DFT results

Ga$_{2}$AsSb(001)–Zn interface
functional: r2SCAN with HSE06 band edges
remark: this method failed a lab check: a barrier's change between two contacts on one III–V crystal; this method failed a lab check: a barrier's change between two nitrides or other such compounds on Si or Ge
E$_{c}$ − E$_{F}$ at the interface: 0.364 eV
E$_{F}$ − E$_{v}$ at the interface: 0.0478 eV

P63/mmc Ti(10-11) on I41/amd ThSiO4(110)
functional: r2SCAN+rVV10 with HSE06 band edges
remark: this method failed a lab check: a barrier's change between two metals on one substrate
E$_{c}$ − E$_{F}$ at the interface: 1.61 eV
E$_{F}$ − E$_{v}$ at the interface: 5.20 eV

Pt$_{6}$Si$_{5}$(001) (P2$_{1}$/m) on a GeTe(11$\bar{2}$0) (R3m) substrate
functional: r2SCAN+rVV10 with HSE06 band edges
remark: this method failed a lab check: a barrier's change between two metals on one substrate
E$_{c}$ − E$_{F}$ at the interface: 0.738 eV

YSi(001) (Cmcm) on a Sr$_{2}$ZnN$_{2}$(110) (I4/mmm) substrate
functional: r2SCAN+rVV10 with HSE06 band edges
remark: this method failed a lab check: a barrier's change between two metals on one substrate
E$_{c}$ − E$_{F}$ at the interface: -0.0626 eV
E$_{F}$ − E$_{v}$ at the interface: 1.68 eV

Pd(100) (Fm$\bar{3}$m) on an AlInAs$_{2}$(001) (P$\bar{4}$m2) [zincblende (100)] substrate
functional: r2SCAN+rVV10 with HSE06 band edges
remark: this method failed a lab check: a barrier's change between two metals on one substrate
E$_{c}$ − E$_{F}$ at the interface: 0.568 eV
E$_{F}$ − E$_{v}$ at the interface: 0.830 eV

Ta$_{2}$GaC(0001) (P6$_{3}$/mmc) on a Ba$_{2}$OTe(001) (P4/nmm) substrate
functional: r2SCAN+rVV10 with HSE06 band edges
remark: this method failed a lab check: a barrier's change between two metals on one substrate
E$_{c}$ − E$_{F}$ at the interface: -0.0995 eV
E$_{F}$ − E$_{v}$ at the interface: 2.52 eV

Os(10$\bar{1}$0)/single-layer MoSe$_{2}$ junction
functional: r2SCAN+rVV10 with HSE06 band edges
remark: this method failed a lab check: a barrier's change between two contacts, against spectra
E$_{c}$ − E$_{F}$ at the interface: 0.829 eV
E$_{F}$ − E$_{v}$ at the interface: 0.976 eV

Sc$_{2}$O$_{3}$(110)–Rh(111) interface
functional: r2SCAN+rVV10 with HSE06 band edges
E$_{c}$ − E$_{F}$ at the interface: 2.51 eV